DFT results

clean (0001) face of hexagonal-phase La2O3, reaction La* + WF6(g) → [1 W in La's place, with 3 F adsorbed]* + LaF3(g) at a top La atom (originally bonded to 6 O), surface area of 1.20 nm² per cell / ωB97M-V//r2SCAN+rVV10 (remark: not checked against measurements) / reaction energy of the conversion: -3.85 eV
amorphous multicomponent oxide with In, Ga and Zn cations in a mole ratio of 2:2:1, Zn atom (bonded to 4 O; 3.28 Å from the defect) at interstitial H (charge -1; as H on metal; nearest metals In at 1.8 Å, Ga at 1.9 Å, Zn at 3.3 Å, In at 3.4 Å and In at 3.4 Å) / LAK on r2SCAN geometries (remark: such values missed their lab check; a learned potential made the glass; usually not the lowest form at this charge; includes a lasting rearrangement of the glass; the sign means little, as η is near 1) / nuclear quadrupole coupling constant C_Q of ⁶⁷Zn: 21.8 MHz
gaseous Zr(CF3)Cl3, name: trichloro(trifluoromethyl)zirconium / binary-encounter-Bethe (BEB) theory on Hartree-Fock orbitals with an ωB97M-V threshold (remark: not checked against measurements; Hartree-Fock's electronic state may differ from DFT's) / total ionisation cross section σ_ion for 100 eV electrons: 15.7 Å² / total ionisation cross section σ_ion for 200 eV electrons: 13.2 Å² / total ionisation cross section σ_ion for 500 eV electrons: 8.10 Å² / total ionisation cross section σ_ion for 1000 eV electrons: 5.01 Å²
β-trisilicon tetranitride (P6_3/m, hexagonal), substitutional B on the Si site, -1 charge state, 1 × 10²⁰ defects per cm³, excluding phonon scattering by free carriers / PBEsol (partly with r2SCAN force constants) + T-matrix and Boltzmann transport (remark: the same calculation in r2SCAN missed its lab check on dopants that give free carriers; the defect's scattering is probably a little low; this method makes the pure crystal's conductivity far too high) / mean phonon scattering rate at 2 THz due solely to defect-induced IFC changes: 0.063 ns⁻¹ / mean phonon scattering rate at 3 THz due solely to defect-induced IFC changes: 0.50 ns⁻¹ / mean phonon scattering rate at 4 THz due solely to defect-induced IFC changes: 0.78 ns⁻¹ / mean phonon scattering rate at 6 THz due solely to defect-induced IFC changes: 5.1 ns⁻¹ / mean phonon scattering rate at 8 THz due solely to defect-induced IFC changes: 22 ns⁻¹ / mean phonon scattering rate at 12 THz due solely to defect-induced IFC changes: 45 ns⁻¹
Zn and Mo co-doped wurtzite AlN (12.5% and 4.17% of cation sites, respectively), zero external stress, random alloy modelled by one Al40Zn6Mo2N48 SQS / r2SCAN+rVV10 (remark: this method missed its lab check; the gap is narrow, which makes responses unsure) / electromechanical coupling coefficient k_t²: 6.9 %
hydroxylated monoclinic ZrO2(-111), with 4.5 bridging OH per nm², tetrakis(dimethylamido)hafnium adsorbed on a full inhibitor layer of acetylacetone (enol) (bound by Hacac + OH* → C5H7O2* + H2O; 3.0 per nm²), 1.33 nm² cell / rev-vdW-DF2//r2SCAN+rVV10 (remark: not checked against measurements) / molecular E_ads, negative for exothermic adsorption: -0.50 eV
OH-covered amorphous SiO2 (4.1 nm⁻²), etch step (*O)2SiF(OH) + HF(g) → (*O)SiF2(OH) + *OH (HF breaking the Si-O back bond), initial Si site coordination: 1 F at 1.59 Å + 3 O at 1.59/1.61/1.63 Å, A_cell = 1.45 nm² / ωB97M-V//r2SCAN+rVV10 with a CCSD(T) cluster correction (remark: not checked against measurements; one patch of a glass that a learned potential made; one site of one small amorphous model; the reference surface relaxed to a lower form; the surface is metastable, as it has a lower form) / initial-state adsorption energy E_ads (negative values indicate binding): -0.69 eV / reaction energy with the separated reactants as the zero of energy: -0.34 eV
anion dissociation (CrO2I2⁻ → CrO2I⁻ + I, gas phase) / ωB97M-V//ωB97X-D3(BJ) (remark: not checked against measurements; unsure, as CCSD(T) disagrees; the double hybrid and the other functionals disagree) / energy change on dissociation at 0 K: 1.96 eV
CH3CN adsorbate on the Ni/Si-terminated NiSi(111) facet / rev-vdW-DF2 / smallest bond length between C of the adsorbate and Si of the surface: 1.90 Å / smallest bond length between C of the adsorbate and Ni of the surface: 2.11 Å / smallest bond length between N of the adsorbate and Si of the surface: 1.77 Å / d(C–H) in the adsorbate: 1.10 Å / intra-adsorbate C–C bond length: 1.51 Å / d(C–N) in the adsorbate: 1.44 Å
[Zr(OH)5(H2O)]⁻ dissolved in water, octahedrally coordinated, singlet spin state / B3LYP-D4/C-PCM with 12 explicit outer waters / ⟨r(Zr–O_OH)⟩: 2.089 Å / mean bond length ⟨Zr–O_w⟩: 2.346 Å / average number of solute–outer water hydrogen bonds with the solute as donor: 6.5 / average number of solute–outer water hydrogen bonds with the solute as acceptor: 8
Li2RhAl (F-43m, cubic), crystal structure from r2SCAN / DFT (PBEsol) / average carrier speed at the Fermi level: 8.32 ×10⁵ m/s
theta-Al2O3 (100) slab model (space group C2/m, 6 cation layers, no substrate), hkl for a 11.8 × 2.9 × 5.6 Å cell, ε_biax = -2%, bare / r2SCAN on r2SCAN+rVV10 geometries (remark: not checked against measurements) / surface energy (mean of both faces, relative to the equally strained crystal): 0.71 J/m² / energy relative to the bulk α (corundum, R-3c) phase without strain: 194.2 meV per cation / energy of the equally strained crystal that it was cut from relative to the bulk α (corundum, R-3c) phase without strain: 78.0 meV per cation / unsigned vacuum potential jump ΔV_vac between opposite faces: 0.00 eV
CH2C(O)O adsorbed on Mo(110) / RPBE//rev-vdW-DF2 (remark: the same calculation in rev-vdW-DF2 missed its lab check) / energy of formation from CH4(g), H2O(g) and H2(g): 2.09 eV
gas-phase ion-pair formation e⁻ + GeCl3(StBu) → GeCl2(StBu)⁺ + Cl⁻ + e⁻ / ωB97M-V//ωB97X-D3(BJ) (remark: not checked against measurements) / reaction threshold energy from thermochemistry at 0 K: 7.56 eV
CoI2 adsorbate on the Al/Co-terminated CoAl(110) facet / rev-vdW-DF2 (remark: this method missed its lab check) / adsorption energy, with more negative values meaning stronger binding: -4.06 eV / formation energy, ΔE_form, using solid Co, HI gas and H2 gas as references: -2.98 eV
AuAl (P21/m) / RPBE + Boltzmann transport (remark: the same calculation in r2SCAN missed its lab check) / phonon-limited resistivity at 673 K, xx component, along a: 44.3 μΩ·cm / intrinsic (phonon) resistivity ρ_yy along b at 673 K: 34.6 μΩ·cm / intrinsic (phonon) electrical resistivity ρ_zz at 673 K: 19.3 μΩ·cm / off-diagonal xz component of the phonon-limited resistivity tensor at 673 K: 2.09 μΩ·cm / direction-averaged phonon-limited resistivity at 673 K: 29.0 μΩ·cm